## 4H-SiC(000-1) with single-bilayer steps and hydrogen passivation everywhere but the reaction site, reaction NH3(g) → NH2* + H* (dissociative adsorption) at two neighbouring atoms of a step's edge (bare Si and bare Si), cell cross-section 2.62 nm² parallel to the surface
r²SCAN+rVV10 results
remark: this method missed its lab check on barriers; a spin crossing wasn't calculated
activation barrier (from the adsorbed state): 0.01 eV
reverse barrier: 2.35 eV

## the gas-phase dissociative electron attachment e⁻ + Rh(Me-amd)(C2H4) → Rh(C2H4) + Me-amd⁻, Me-amd: N,N'-dimethylacetamidinato
B2GP-PLYP-D3(BJ)//ωB97X-D3(BJ) results
remark: not checked against measurements
thermochemical threshold energy at 0 K: 1.58 eV

## gaseous Ir(hfac)(C2H4)2, hfac: hexafluoroacetylacetonato
PBE0-D3(BJ) results
dipole moment: 1.23 D
HOMO energy: -6.44 eV
computed HOMO-LUMO gap: 3.53 eV
zero-point energy: 467.5 kJ/mol
standard entropy at 298 K: 574 J/(mol K)
harmonic wavenumber of the strongest infrared band: 1241 cm-1

## a 2-atom Au cluster on bare monoclinic HfO2(-111), lowest form found, unreacted with the surface
r²SCAN+rVV10 results
remark: this method missed its lab check
binding energy per atom against isolated adatoms (positive if bound): 1.05 eV
energy to detach one atom as an isolated adatom: 2.10 eV
energy per atom relative to the bulk metal: 1.28 eV
binding energy per atom against free atoms (positive if bound): 2.54 eV